Computed values

| Crystal | Space group | System | Functional | Remark | Result |
|---|---|---|---|---|---|
| unmodified rhodium (111) | - | ordered monolayer of the thiol C12H23F3S (R-SH → RS* + ½ H2, R = 12,12,12-trifluorododecyl) | BEEF-vdW on rev-vdW-DF2 geometries | not checked against measurements; a small difference, which magnifies errors | reaction energy per added molecule (on going from 3.22 to 4.02 per nm², negative if favourable) -2.7 eV; reaction energy per added molecule (on going from 4.02 to 4.60 per nm², negative if favourable) -1.4 eV |
| magnesium monoxide (MgO) | - | Pt substituting for Mg, spin magnetic moments of 0 and 1 μB in charge states +2 and +1, respectively | DD-r2SCAN | - | mass-weighted displacement ΔQ between the charge states (+2/+1) 1.69 amu^½ Å; largest displacement of an atom between the charge states (+2/+1) 0.24 Å |
| amorphous InZnO_x (In/Zn = 1/5) | - | O atom (bonded to 3 In and 1 Zn; 3.26 Å from the defect) at an O vacancy holding one H (charge +1; as H on metal; the missing O was bonded to 1 In and 3 Zn; nearest metals In at 2.0 Å, Zn at 2.1 Å, Zn at 2.3 Å, Zn at 3.1 Å and Zn at 3.2 Å) | LAK on r2SCAN geometries | such values missed their lab check; a learned potential made the glass | quadrupole coupling C_Q of ¹⁷O 1.97 MHz |
| elementary step Ir(CH2CHCH2)(CO)3* → Ir(CO)3* + CH2CHCH2* on Ir(211) at an H precoverage of 5.5 nm⁻² | - | 1.82 nm² surface supercell | rev-vdW-DF2 | this method missed its lab check on clean surfaces' barriers; an adsorbed state may be short-lived; it may split as it lands; the barrier may be far too high, as the path may not begin at the reactant's lowest pose | activation barrier from the adsorbed reactant 0.38 eV |
| a-In–Ga–Zn–O with cation ratio In:Ga:Zn = 2:3:1 | - | O atom (bonded to 1 In, 1 Ga and 1 Zn; 3.68 Å from the defect) at interstitial H (charge +1; as a hydroxyl; nearest metals Ga at 2.5 Å, In at 2.7 Å, In at 2.9 Å, Zn at 3.1 Å and Ga at 3.1 Å) | r2SCAN | not checked against measurements; a learned potential made the glass; without the cell's charged background, about 0.2 eV higher per unit of positive charge; with the core hole its sign may differ | initial-state O 1s binding-energy shift (relative to its element's mean in the defect-free film) -1.03 eV; initial-state O 1s binding-energy shift (relative to the same atom without the defect) -0.04 eV |
| theta-aluminum(III) oxide | - | N–Si defect pair (N_O–Si_Al), charge 0, at a 4-fold site of O, Cs symmetry, local vibrational mode: the only one, shared by the defect's N and Si | PBEsol at r2SCAN's lattice | its lab check passed, but had no case like this | harmonic wavenumber 1015 cm-1 |
| zinc-blende GaSb | F-43m | Ca on Ga's site | DD-RSH-CAM + a hydrogenic model with r2SCAN's band mass | an unsure finite-size correction; spin-orbit coupling matters here, and is left out; this method missed its lab check | transition level above valence band (0/-1) 0.02 eV; transition level below conduction band (0/-1) 1.00 eV |
| α-AlF3(01-12), five-coordinated site | - | ligand transfer F* + B(CH3)3 → CH3* + BF(CH3)2, which hands CH3 to a top Al atom (originally bonded to 5 F), surface unit cell of 1.92 nm² | rev-vdW-DF2//r2SCAN+rVV10 | not checked against measurements | adsorption energy before reaction (negative if bound) -0.55 eV; reaction energy (from the separated reactants to the separated products) 1.16 eV; reaction energy (from the separated reactants to the adsorbed products, before desorption) 0.00 eV; desorption energy of the gaseous product 1.16 eV |
| amorphous In-Ga-Zn oxide (In:Ga:Zn = 1:3:2) | - | Zn atom (bonded to 4 O; 3.50 Å from the defect) (the lower in shift of 2 such) at an O vacancy with one H 3.8 Å away (charge -1; as H on metal; the missing O was bonded to 3 Ga; the metals nearest to the vacant site are Ga at 1.4 Å, In at 2.1 Å, Zn at 2.4 Å, Ga at 3.3 Å and Ga at 3.4 Å) | r2SCAN | not checked against measurements; a learned potential made the glass; metals trap two of the electrons, and in HSE06 such forms are almost never as stable as charge +1; without the cell's charged background, about 0.2 eV higher per unit of positive charge; with the core hole its sign may differ | initial-state Zn 1s binding-energy shift (relative to its element's mean in the defect-free film) -0.29 eV; initial-state Zn 1s binding-energy shift (relative to the same atom without the defect) -0.04 eV |
| gas-phase ligand exchange between NbH3F2 and AlH3 to form NbH4F and AlH2F | - | - | ωB97M-V//ωB97X-D3(BJ) | not checked against measurements | reaction enthalpy at 298 K 41.1 kJ/mol; Gibbs energy of reaction at 100 °C and 1 bar 32.1 kJ/mol; Gibbs energy of reaction at 200 °C and 1 bar 29.6 kJ/mol; Gibbs energy of reaction at 300 °C and 1 bar 27.1 kJ/mol; Gibbs energy of reaction at 400 °C and 1 bar 24.5 kJ/mol |
| bare (111) face of Cu | - | one impact of a neutral 75 eV Ar atom, at normal incidence, aiming point 0.1 Å from the center of the largest gap between surface atoms, line of incidence 1.36 and 1.47 Å from two surface Cu atoms, substrate at 0 K, depths relative to the highest substrate atom, positive into the substrate | r2SCAN molecular dynamics | one trajectory, not a mean | depth of the projectile (at 0.7 fs) -3.72 Å; depth of the projectile (at 4.1 fs) -3.07 Å; depth of the projectile (at 7.5 fs) -2.42 Å; depth of the projectile (at 11 fs) -1.77 Å; depth of the projectile (at 14.5 fs) -1.12 Å; depth of the projectile (at 18.2 fs) -0.48 Å |
| germanium (Ge) | - | N–Si defect pair (N_Ge–Si_Ge), at the measured lattice, charge -1, Cs symmetry, local vibrational mode: the 4th highest of 5 | r2SCAN | - | share of the mode's kinetic energy (on a Ge 2.40 Å from the defect's Si) 0.02; angle of the motion from a ⟨111⟩ direction (for the defect's Si) 21 degrees |
| cubic gold (Au) | Fm-3m | C_i migration | r2SCAN + harmonic transition-state theory | this method missed its lab check on diffusivities | log10 of the diffusivity in m²/s (100 °C) -13.8; log10 of the diffusivity in m²/s (400 °C) -10.4; log10 of the diffusivity in m²/s (800 °C) -8.8; activation energy of diffusion (Arrhenius slope at 400 °C) 0.56 eV; log10 of the diffusion prefactor D0 in m²/s (400 °C) -6.2 |
| amorphous Nb2O5 | - | reaction Nb-O + H2 → Nb-H + H-O of one molecule with one Nb-O bond, at one 3.99 Å bond picked for a low transition state, with the attacked Nb bonded to 6 O, and the leaving O to 2 Nb at angles of 55° and 167° to the bond | transition-state theory on r2SCAN+rVV10 | not checked against measurements; a learned potential made the glass; other bonds change too; the search is unsure in glasses with a metal; reducing the cations instead may be far more favourable; the attacked bond doesn't fully break; counted from a lower form of the glass; no tunnelling or back reaction | log10 of the rate per bond in s⁻¹ (in equilibrium with the gas at 1 bar, 400 °C) 1.6; log10 of the rate per bond in s⁻¹ (in equilibrium with the gas at 1 bar, 900 °C) 3.8 |
| aminated m-HfO2(001) surface with bridging NH2 and bridging OH coverages of 3.8 and 3.8 nm⁻², respectively | - | C atom (in CHO2; bonded to H and 2 O) of reacted HCOOH (split into CHO2 (on Hf) and H (on N)), surface coverage 0.95 nm⁻² | PBEsol ΔSCF on r2SCAN+rVV10 geometries | not checked against measurements; the surface is metastable, as it has a lower form; other products may be lower; less sure, as electrons probably drifted into a level that the hole pulls down | core-level C 1s binding-energy shift (relative to C bonded to H and 2 O in gaseous HCOOH) -2.31 eV |
| aluminium nitride (AlN) | - | Au substituting for Al, charge +1, spin 3/2, about C3v symmetry, nucleus: Al with 4 N at 1.87 to 1.91 Å, 3.15 Å from the atom with the most spin, mean of 3 alike | DD-PBE0 on HSE06 geometries | - | quadrupole coupling eQVzz/h of ²⁷Al 5.27 MHz; net spin on the atom (in its Voronoi cell) 0.004 electrons |
| gas-phase dissociative electron attachment e⁻ + YPhCl2 → YPhCl⁻ (rearranged) + Cl | - | - | PBE0-D3(BJ)//ωB97X-D3(BJ) | not checked against measurements | thermochemical threshold energy at 0 K 4.22 eV |
| bare Co(0001) | - | surface Co atom (bonded to 9 Co, and to Ti of the adsorbate; 0.1 Å below the adsorbate-free surface's top heavy atom; one of 2 alike) beside the adsorbed product of the step TiCl3* → TiCl2* + Cl* (earlier: TiCl4 dissociates at its bond to Cl), coverage 1.19 per nm² | r2SCAN ΔSCF on r2SCAN+rVV10 geometries | its lab check passed, but had no case like this; its calibration, in a metal, may not carry over; the product may have lower forms; about the mean of a spin-split line | core-level Co 2p3/2 binding energy (from the Fermi level, calibrated to one measured line) 778.51 eV |
| gaseous BFCl | - | name: chlorofluoroboron | binary-encounter-Bethe (BEB) theory on G0W0 levels//ωB97X-D3(BJ) | not checked against measurements | electron energy at the peak of the ionization cross section 81 eV |
| bixbyite diindium trioxide | Ia-3 | Zn substituting for In, In(C2) site, +3 charge state, 2 unpaired electrons | r2SCAN | rough, as an atom is too loosely held to be harmonic; sensitive to a small gap between the defect's levels | on-site force constant of Zn (softest direction) 5.7 eV/Å²; on-site force constant of Zn (intermediate direction) 12.8 eV/Å²; on-site force constant of Zn (stiffest direction) 17.5 eV/Å² |
| a Ge dangling bond (backed by two Si and one Ge) near the interface of SiO2 on relaxed Si0.5Ge0.5(001) | - | 0.5 Å into the Si0.5Ge0.5 from interface 2, total charge 0, reaction: Ge-H + H′2 → Ge-H′ + HH′ | HSE06 | one path at one site in one model; this method missed its lab check | energy of the initial state relative to the neutral passivated site alone and H2 in the gas 0.33 eV; energy of the transition state relative to the neutral passivated site alone and H2 in the gas 2.53 eV; energy of the final state relative to the neutral passivated site alone and H2 in the gas 0.33 eV |
| epitaxial Al0.25Ga0.75N constrained to the in-plane lattice of its GaN(0001) substrate | - | N atom (bonded to 4 Ga at 1.91 to 1.96 Å; 3.2 Å from the defect's centre; 1.6 Å into the GaN from the interface at the Ga face (0001) of GaN) at an N vacancy with added O (charge +1; 1.6 Å into the GaN from the interface at the Ga face (0001) of GaN) in a stack | r2SCAN ΔSCF on HSE06 geometries | atoms' shifts narrowly missed their lab check; one small model of the interface; the alloy is an ordered stand-in | core-level N 1s binding-energy shift (relative to the same atom without the defect) 0.46 eV |
| InGaZnO4 in the amorphous state | - | Ga atom (neighbours O at 1.86, 1.86, 1.89 and 2.19 Å; H at 1.74 Å; nearest metal Zn at 3.03 Å; 1.74 Å from the defect) at an O vacancy holding one H (charge 0; as H on metal; the missing O was bonded to 2 In and 1 Zn; nearest metals In at 2.0 Å, In at 2.0 Å, Zn at 2.2 Å, Ga at 2.9 Å and Ga at 3.0 Å) | r2SCAN | a learned potential made the glass; it may ionize in a larger cell; this form is never the stable one in HSE06 | net s spin on the atom (in its PAW sphere) 0.004 electrons; net p spin on the atom (in its PAW sphere) 0.010 electrons; net d spin on the atom (in its PAW sphere) 0.004 electrons |
| the reaction Al(CH3)F* → AlF* + CH3* on Al/Ru-terminated RuAl(110) | - | - | harmonic transition-state theory on RPBE//rev-vdW-DF2 | no saddle, as the path falls straight to the products | log10 of the forward rate constant in s⁻¹ (200 °C) 12.0; log10 of the forward rate constant in s⁻¹ (300 °C) 12.0; log10 of the forward rate constant in s⁻¹ (400 °C) 12.1; log10 of the backward rate constant in s⁻¹ (300 °C, per site at unit coverages) 11.3 |